{"compound": "Pd3Ti2Mg", "space_group": "P4/mmm", "method": "r2SCAN", "heat of formation [eV/atom]": -0.58}
{"compound": "WTaNb", "space_group": "Imma", "method": "MS0", "heat of formation [eV/atom]": 0.04}
{"compound": "LiMgPdSn-type CoFeVSi", "method": "RPA@PBEsol", "remark": "doubtful: it includes the strain energy of another functional's geometry", "heat of formation [eV/atom]": -0.37}
{"compound": "ScLaRb2S4", "space_group": "P-3m1", "method": "optB88-vdW", "heat of formation [eV/atom]": -2.10}
{"compound": "ordered Sn0.4Ge0.3Si0.3", "space_group": "Imm2", "method": "MACE-MPA-0 (machine-learned potential)", "heat of formation [eV/atom]": 0.10}
{"compound": "PtIrSr2Ge6", "space_group": "Amm2", "method": "PBEsol", "heat of formation [eV/atom]": -0.64}
{"compound": "LaNi2In", "space_group": "R-3m", "method": "SevenNet-l3i5 (machine-learned potential)", "heat of formation [eV/atom]": -0.38}
{"compound": "Nb2Zr2CN", "space_group": "P3m1", "method": "r2SCAN", "heat of formation [eV/atom]": -0.89}
{"compound": "TiMo3", "space_group": "Fm-3m", "method": "r2SCAN+rVV10", "heat of formation [eV/atom]": -0.11}
{"compound": "TiSe2Br2", "space_group": "C2/m", "method": "BEEF-vdW", "heat of formation [eV/atom]": -0.98}
{"compound": "InAg3", "space_group": "P63/mmc", "method": "r2SCAN", "heat of formation [eV/atom]": -0.05}
{"compound": "HfNb2Ni6Ga3", "space_group": "Immm", "method": "LDA", "remark": "doubtful: it includes the strain energy of another functional's geometry", "heat of formation [eV/atom]": -0.47}